Computed values

compound; symmetry; method; theoretical band gap [eV]
LiAgC2; P-6m2; MN15-L; 1.64